DFT results

C7H9NO2S (P1) (at 2 GPa) was studied in DD-RSH-CAM, where its theoretical Eg^dir equals 6.783 eV. CdAt2 (I-42d) was studied in HSE06, where its theoretical Eg^dir equals 2.539 eV, its directionally averaged hole effective mass (harmonic mean) equals 0.627 m₀, its G_Hill equals 3.15 GPa, its Hill Young's modulus EH equals 7.75 GPa, its c11 equals 7.50 GPa and its c12 equals 1.21 GPa. Within HSEsol, Pb4Sn2S3Te3 (P3m1) is found to have a theoretical Eg^dir of 0.569 eV. Within evGW@r2SCAN, NiAs-type magnesium sulfide (P63/mmc) is found to have a theoretical Eg^dir of 5.880 eV. aluminum niobate (AlNbO4) (P2/c) was studied in B3LYP, where its theoretical Eg^dir equals 5.210 eV. Within r2SCAN, antiperovskite Sr3SnO (Pm-3m) (+3% shear strain between [110] and [001]) (remark: doubtful: the gap is so narrow that the bands may be crossed or inverted) is found to have a theoretical Eg^dir of 0.019 eV. Within PBEsol, PbLa2Nb2O9 (I4/mmm) is found to have a theoretical Eg^dir of 1.803 eV. Within HSE06, Y2VAsO8 (I-4) is found to have a theoretical Eg^dir of 4.641 eV and a median energy of optical transitions of 9.973 eV. Mg3Hg3Se2Te4 (P3m1) was studied in TASK, where its theoretical Eg^dir equals 0.939 eV. Within r2SCAN, Mg2AgAuS4 (Cmmm) is found to have a theoretical Eg^dir of 0.677 eV. Within B3LYP, CaV2O6 (P-31m) is found to have a theoretical Eg^dir of 3.503 eV. Within optB88-vdW, C6H10Cl4N4Ni (P-1) (on the lattice of C6H10Cl4N4Pt) is found to have a theoretical Eg^dir of 0.765 eV. Within HSE06, Tl4AsP3S8Se8 (C2) (on the lattice of In4AsP3S8Se8) is found to have a theoretical Eg^dir of 1.781 eV. CsAlSe2 (Immm) (at 8 GPa) was studied in M06-HF, where its theoretical Eg^dir equals 8.252 eV. Rb2ZrI3Br3 (R-3m) (at 3 GPa) was studied in GLLB-SC, where its theoretical Eg^dir equals 2.920 eV. C6H14N4O4Se2 (P-1) was studied in rVV10, where its theoretical Eg^dir equals 1.910 eV. Within r2SCAN, STO (SrTiO3) (Amm2) is found to have a theoretical Eg^dir of 2.891 eV. When SrTiO3 (cubic perovskite) is measured, the smallest direct gap is 3.75 eV (Γ-Γ). Y3In3Se2S4 (P1) was studied in PBE0, where its theoretical Eg^dir equals 2.186 eV. Cu4Lu4Se7S (Imm2) was studied in r2SCAN, where its theoretical Eg^dir equals 1.633 eV. Within HSE06, yttrium pentaphosphide (YP5) (P21/m) (+3% uniaxial strain along [100], other dimensions held) is found to have a theoretical Eg^dir of 1.381 eV, a strain energy per atom of 6.280 meV per atom and a stress along the uniaxial loading direction (positive for tension) of 3.242 GPa. Pb2ZrSnO6 (Pmm2) (+1% biaxial strain in the (001) plane) was studied in HSE06, where its theoretical Eg^dir equals 3.918 eV, its directionally averaged hole effective mass (harmonic mean) equals 0.977 m₀, its strain energy per atom equals 2.515 meV per atom and its average in-plane normal stress (+ tensile, − compressive) equals 2.801 GPa. Within HSE06+D3, H8TiN2F6 (P-3m1) (at 2 GPa) is found to have a theoretical Eg^dir of 7.226 eV and a median energy of optical transitions of 14.91 eV. Within HSE06, reidite (zirconium silicate) is found to have a theoretical Eg^dir of 6.154 eV and a median energy of optical transitions of 11.62 eV. aluminum titanate (Al2TiO5) (Pnnm) (+3% biaxial strain in the (010) plane) was studied in MGGAC, where its theoretical Eg^dir equals 4.455 eV. Within HLE17, InAlSbAs (P3m1) is found to have a theoretical Eg^dir of 0.219 eV. SbPS2Se2 (P1) was studied in DD-r2SCANH, where its theoretical Eg^dir equals 1.956 eV. LiH3O2 (C2/m) (+1.5% biaxial strain in the (001) plane) was studied in HSE06+D3, where its theoretical Eg^dir equals 6.992 eV, its strain energy per atom equals 0.355 meV per atom and its average in-plane normal stress (+ tensile, − compressive) equals 0.922 GPa. PdSnTeSe3 (P21) (+2% uniaxial strain along [010], other dimensions held) was studied in HSE06, where its theoretical Eg^dir equals 0.915 eV. CdHg2ZnTe4 (I-4) was studied in HSE06, where its theoretical Eg^dir equals 0.804 eV. Within r2SCAN+D3(BJ), B5P3As2 (C2) is found to have a theoretical Eg^dir of 2.377 eV. Ba2BiSbO6 (Cm) was studied in TASK, where its theoretical Eg^dir equals 1.415 eV. Within HSE06, LaBiO4 (C2/c) (+1% uniaxial strain along [010]) is found to have a theoretical Eg^dir of 2.662 eV, a strain energy per atom of 0.352 meV per atom and a stress along the uniaxial loading direction (positive for tension) of 1.153 GPa.